Task: estimate the r²SCAN result for Ga6 Ni5 (Immm, orthorhombic).
Answer: net moment 0.00 μB/atom

Task: estimate the r²SCAN result for Au1 Zn1 Zr1 (P6_3/mmc, hexagonal).
Answer: net moment 0.00 μB/atom

Q: What does r²SCAN give for C1 W1 (Fm-3m, cubic)?
A: The net moment is 0.00 μB/atom.

Task: estimate the r2SCAN+rVV10 result for Cu1 Ho1 S1 Se1 (P3m1, trigonal) (remark: 4f moments left out).
Answer: net moment 0.00 μB/atom